First-principles data

[r2SCAN+rVV10] Tl3SbTe3 (No. 160): density = 7.48 g/cm3, ΔE vs. competing phases = 47 meV atom⁻¹, E_coh per atom = 2.73 eV/atom
[PBE] MnFe2As3 (P63/mcm): density = 7.37 g/cm3, ΔE vs. competing phases = 90 meV atom⁻¹, E_coh per atom = 3.91 eV/atom, DOS at the Fermi level = 0.74 per eV per atom